[DFT (PBEsol)] (101)-oriented tetragonal YCo₂B₂C surface [No. 139], non-spin-polarized: surface energy γ = 2.61 J/m^2
[r2SCAN meta-GGA] LuMn2O5 [Pbam], (201) surface: surface energy γ = 1.23 J/m^2
[r2SCAN+rVV10] (023)-oriented monoclinic ordered Sc₀.₁₂₅Al₀.₈₇₅N surface [No. 8]: surface energy γ = 2.39 J/m^2
[r2SCAN meta-GGA] (213̄0)-oriented h-yttrium indium oxide surface: surface energy γ = 1.18 J/m^2
[r2SCAN meta-GGA] (101̄)-oriented monoclinic In₂HfS₃ surface [No. 11]: surface energy γ = 0.09 J/m^2
[r2SCAN meta-GGA] W3MnB4 [Pmm2], (110) surface: surface energy γ = 2.63 J/m^2
[r2SCAN meta-GGA] (121̄)-oriented monoclinic Sc₂Sn₂O₇ surface [No. 14] (remark: may be polar): surface energy γ = 1.09 J/m^2
[r2SCAN+rVV10] (0001)-oriented hexagonal Ba₃BiBO₃ surface [No. 194] (remark: may be polar): surface energy γ = 0.81 J/m^2
[r2SCAN meta-GGA] (010)-oriented M-gadolinium tantalate surface: surface energy γ = 0.78 J/m^2
[r2SCAN meta-GGA] (011̄2)-oriented rhombohedral Pt₃Se₂ surface [No. 155]: surface energy γ = 0.54 J/m^2
[r2SCAN meta-GGA] rhombohedral zinc aluminate (ZnAl₂O₄) [No. 148], (101̄1) face: surface energy γ = 1.59 J/m^2
[r2SCAN+rVV10] (011)-oriented orthorhombic Si₂(CN₂)N₂ surface [No. 41] (remark: may be polar): surface energy γ = 1.94 J/m^2
[r2SCAN+rVV10] NaZn2GaTe4 [I-42m], (110) surface: surface energy γ = 0.35 J/m^2
[r2SCAN+rVV10] Er3GaS6 [Cmc21], (021) surface: surface energy γ = 0.79 J/m^2
[r2SCAN meta-GGA] (101̄0)-oriented hexagonal BaGeSi₃O₉ surface [No. 188] (remark: may be polar): surface energy γ = 1.47 J/m^2
[r2SCAN meta-GGA] (202̄1)-oriented hexagonal TiMoN₂ surface [No. 194]: surface energy γ = 2.22 J/m^2
[r2SCAN+rVV10] rhombohedral thallium arsenic selenide (Tl₃AsSe₃) [No. 160], (213̄1) face: surface energy γ = 0.37 J/m^2
[r2SCAN meta-GGA] (100)-oriented orthorhombic Ba₃Sn₅ surface [No. 63]: surface energy γ = 0.55 J/m^2
[r2SCAN+rVV10] (011)-oriented orthorhombic Au₃AsTe₄ surface [No. 31]: surface energy γ = 0.31 J/m^2
[r2SCAN meta-GGA] Nb5W3 [P4/mmm], (001) surface: surface energy γ = 2.60 J/m^2
[r2SCAN meta-GGA] (100)-oriented orthorhombic MgNi₂Sn₂ surface [No. 59], non-spin-polarized: surface energy γ = 1.12 J/m^2
[r2SCAN meta-GGA] (100)-oriented tetragonal ThIr₂Ge₂ surface [No. 129]: surface energy γ = 1.45 J/m^2
[r2SCAN meta-GGA] (010)-oriented double perovskite Ca₂ScTaO₆ surface: surface energy γ = 1.42 J/m^2
[r2SCAN meta-GGA] (131)-oriented monoclinic Sc₅Se₆ surface [No. 12]: surface energy γ = 0.50 J/m^2
[r2SCAN meta-GGA] (105)-oriented tetragonal Pd₃Al₂ surface [No. 139]: surface energy γ = 1.55 J/m^2
[r2SCAN+rVV10] (101̄)-oriented monoclinic Sr₂GeTe₂S₂ surface [No. 11]: surface energy γ = 0.34 J/m^2
[r2SCAN meta-GGA] CoAl2 [Fd-3m], (331) surface, no spin: surface energy γ = 1.98 J/m^2
[r2SCAN meta-GGA] (111̄)-oriented monoclinic K₃GaO₃ surface [No. 12]: surface energy γ = 0.38 J/m^2
[r2SCAN meta-GGA] (210)-oriented orthorhombic Ag₂HgSiS₄ surface [No. 33]: surface energy γ = 0.22 J/m^2
[r2SCAN meta-GGA] (101̄2)-oriented trigonal ZnTaO₃ surface [No. 162]: surface energy γ = 0.68 J/m^2
[r2SCAN meta-GGA] (101̄2)-oriented hexagonal AlTi₃N₂ surface [No. 194]: surface energy γ = 2.06 J/m^2
[r2SCAN+rVV10] (110)-oriented tetragonal BeGeAs₂ surface [No. 122]: surface energy γ = 1.07 J/m^2